1. chalcopyrite CdSnAs<sub>2</sub>: r2SCAN meta-GGA average volume per atom 28.4 Å^3/atom
2. Mg<sub>2</sub>Hg<sub>2</sub>S<sub>3</sub>Se [R3m, rhombohedral]: r2SCAN meta-GGA average volume per atom 25.2 Å^3/atom
3. In3AlGa2N6 [Cm]: PBE+D3(BJ) average volume per atom 13.5 Å^3/atom
4. In<sub>5</sub>P<sub>2</sub>Sb<sub>3</sub> [Imm2, orthorhombic]: DFT (PBEsol) average volume per atom 30.5 Å^3/atom
5. LaNiSi [I4<sub>1</sub>md, tetragonal]: PET-OMat-S (machine-learned potential) average volume per atom 20.4 Å^3/atom
6. minrecordite (CaZnC<sub>2</sub>O<sub>6</sub>): DFT (PBEsol) average volume per atom 10.7 Å^3/atom
7. SmTe [P6<sub>3</sub>/mmc, hexagonal]: MACE-MPA-0 (machine-learned potential) (remark: doubtful: it relaxed to a cell whose proportions differ from the given one's by over 8%) average volume per atom 31.5 Å^3/atom
8. RhIrO4 [Cmmm]: SevenNet-0 (machine-learned potential) average volume per atom 10.9 Å^3/atom